Simulation summary

HfSnTe4 [Pmn21, no. 31]
functional: r2SCAN+rVV10
calculated Kane energy EP of the lowest direct interband transition: 0.02 eV
calculated absorption onset offset E_onset − Eg: 0.38 eV

GaTeCl [P1]
functional: r2SCAN+D4
calculated Kane energy EP of the lowest direct interband transition: 0.65 eV

schafarzikite-type ZnSb2O4
functional: r²SCAN
calculated Kane energy EP of the lowest direct interband transition: 0.05 eV

B2S3 [P-6c2, no. 188]
functional: r2SCAN+rVV10
calculated Kane energy EP of the lowest direct interband transition: 1.48 eV

Zn6Ge3Se5S7 [P2221, no. 17]
functional: r²SCAN
calculated Kane energy EP of the lowest direct interband transition: 0.01 eV